| Crystal | Symmetry | Case | Method | Energy gap of the paramagnetic phase in the DMFT optical-response calculation [eV] | DMFT reflectance at 5000 nm [%] | DMFT absorption coefficient at 5000 nm [per μm] | DMFT optical spectral weight below 0.5 eV relative to band theory [%] | DMFT solar absorptance of a flat surface [%] | Light transmittance τv (metal film, thickness 10 nm, DMFT) [%] |
|---|---|---|---|---|---|---|---|---|---|
| tetragonal Fe₅Ni₇ | P4/mmm, tetragonal | double counting: fixed, bands: r2scan, kelvin: 600, wavelength: 5000 | r2SCAN+DMFT at 600 K with a fixed double counting | 0.0 | 87 | 35.3 | 58 | 28.4 | 23 |